compound  symmetry  method  shear modulus [GPa]  Young's modulus [GPa]
Ge₃O₄F₄  Pm  r²SCAN+rVV10  30  74.7